Computed values

dielectric-dependent range-separated hybrid r2SCAN gives Y substituting for S in free-standing monolayer 2H-MoS2 a q at E_F = E_VBM + E_g/2 of 0.00 e, a most positive thermodynamically stable charge of 1 e and a most negative thermodynamically stable charge of -1 e.